- TaRu2Fe in Fm-3m, (110) surface, 6.5 Å film: DFT (PBEsol) work function 4.82 eV
- Co3Zn(110) surface in P4/mmm, no. 123, 3.6 Å thick: hybrid DFT (HSE06) work function 4.23 eV
- In4GaTe5(001) surface in Immm, no. 71, 10.8 Å thick: HISS work function 4.65 eV
- RuPd2NiGe2(001) surface in P42/nmc, no. 137, 12.7 Å thick: DFT (PBEsol) work function 4.78 eV
- SrRuFeGe2(100) surface in I-4m2, no. 119, 4.1 Å thick: hybrid DFT (HSE06) work function 3.72 eV
- Mg3ScNi4(110) surface in P4/mmm, no. 123, 6.5 Å thick: r2SCAN+rVV10 work function 4.15 eV
- ScAg2Zn(110) surface in P4mm, no. 99, 11.7 Å thick: hybrid DFT (HSE06) work function 3.96 eV
- NaPoSe2(101) surface in I41/amd, no. 141, 10.7 Å thick: DFT (r2SCAN) work function 3.95 eV